r2SCAN+rVV10 gives a neutral Sc atom on Al's site in clean AlN(0001̄) 2x2, Al adatom model (periodic surface cell, 1.00 nm²) a mean length of the Sc atom's bonds to the host (in an adatom's place) of 2.04 Å, a mean length of the Sc atom's bonds to the host (in the second atomic layer) of 2.12 Å, a mean length of the Sc atom's bonds to the host (in the fourth atomic layer) of 2.05 Å and a mean length of the Sc atom's bonds to the host (in the sixth atomic layer) of 2.05 Å.